{"compound": "RbNaLiH3", "space_group": "Imm2", "method": "r2SCAN", "highest Γ-point phonon frequency of the simulation cell [cm-1]": 1061}
{"compound": "Ge2MgO8Zn3", "space_group": "Cm, monoclinic", "method": "rigid-ion Morse (force field)", "highest Γ-point phonon frequency of the simulation cell [cm-1]": 832.2}
{"compound": "BiKSSe", "space_group": "Cm, monoclinic", "method": "MACE-MPA-0 (machine-learned potential)", "highest Γ-point phonon frequency of the simulation cell [cm-1]": 349.7}
{"compound": "AgInSe3Zn", "space_group": "Cm, monoclinic", "method": "PBEsol", "remark": "doubtful: it relaxed to a cell whose proportions differ from the given one's by over 8%", "highest Γ-point phonon frequency of the simulation cell [cm-1]": 227.1}
{"compound": "GaInS6Sc2", "space_group": "Pm, monoclinic", "method": "HSE06+D3", "highest Γ-point phonon frequency of the simulation cell [cm-1]": 399.7, "excess enthalpy over a mechanical mixture of P21/m ScInS3 and P21/m ScGaS3 [meV/atom]": 7.842}
{"compound": "AsCa2LiNaP", "space_group": "Pmm2, orthorhombic", "system": "1/1 superlattice", "method": "r²SCAN+D3(BJ)", "highest Γ-point phonon frequency of the simulation cell [cm-1]": 321.6}
{"compound": "Ba2C3CdN6", "space_group": "C2/m, monoclinic", "method": "PBEsol", "highest Γ-point phonon frequency of the simulation cell [cm-1]": 2030}
{"compound": "O18Se5Te3", "space_group": "R3, rhombohedral", "method": "r²SCAN+D3(BJ)", "highest Γ-point phonon frequency of the simulation cell [cm-1]": 794.1, "excess enthalpy over a mechanical mixture of R-3 Te4O9 and R-3 Se4O9 [meV/atom]": 49.80}
{"compound": "monoclinic InNbO4", "method": "PBEsol", "highest Γ-point phonon frequency of the simulation cell [cm-1]": 788.9}
{"compound": "Ag2C3Cs2Si", "space_group": "Pmm2, orthorhombic", "method": "r²SCAN+D3(BJ)", "highest Γ-point phonon frequency of the simulation cell [cm-1]": 2010}
{"compound": "AgCu7O4", "space_group": "C2/m, monoclinic", "method": "r2SCAN", "highest Γ-point phonon frequency of the simulation cell [cm-1]": 696.4}
{"compound": "KRb3Mg4Bi4", "space_group": "I4mm", "method": "HSE06", "highest Γ-point phonon frequency of the simulation cell [cm-1]": 247.2, "excess enthalpy over a mechanical mixture of P4/nmm RbMgBi and P4/nmm KMgBi [meV/atom]": 1.269}
{"compound": "Au2IRb3", "space_group": "Immm, orthorhombic", "method": "PBEsol", "highest Γ-point phonon frequency of the simulation cell [cm-1]": 97.55}
{"compound": "Se3Y2", "space_group": "Fddd, orthorhombic", "method": "r2SCAN", "highest Γ-point phonon frequency of the simulation cell [cm-1]": 229.7}
{"compound": "SSeSn3Te", "space_group": "Cm, monoclinic", "method": "MACE-MPA-0 (machine-learned potential)", "highest Γ-point phonon frequency of the simulation cell [cm-1]": 198.2}
{"compound": "K2LiNaTe4Zn2", "space_group": "C222, orthorhombic", "method": "r²SCAN+D3(BJ)-ATM", "highest Γ-point phonon frequency of the simulation cell [cm-1]": 349.0, "excess enthalpy over a mechanical mixture of I-4m2 KLiZnTe2 and I-4m2 KNaZnTe2 [meV/atom]": -0.495}